{"compound": "HfHCl2 adsorbed on Hf/N-terminated HfN(100)", "method": "rev-vdW-DF2", "d(Hf_ads–N_surf), shortest [angstrom]": 2.12, "shortest Hf(adsorbate)–Hf(surface) bond length [angstrom]": 3.05, "d(Cl_ads–Hf_surf), shortest [angstrom]": 2.67, "d(H_ads–Hf_surf), shortest [angstrom]": 2.00, "intra-adsorbate Hf–Cl bond length [angstrom]": 2.46, "intra-adsorbate Hf–H bond length [angstrom]": 1.97}